binary-encounter-Bethe (BEB) theory on Hartree-Fock orbitals with an ωB97M-V threshold gives gaseous SiMe(OH)3 (name: trihydroxy(methyl)silane) (remark: not checked against measurements) a maximum total EI cross section of 10.3 Å² and a position of the maximum in the electron ionisation cross-section of 88 eV.
HSE06 ΔSCF on r2SCAN geometries predicts that the As-Sn pair (As_Si–Sn_Si) in c-silicon (charge +1, atom: Sn with 3 Si at 2.53 Å and 1 As at 2.61 Å, part of the defect) (remark: such values missed their lab check, which had only other elements; one k-point can split like atoms by about 0.3 eV) has a ΔEB(Sn 3d) relative to Sn_Si (q = 0) of 0.71 eV.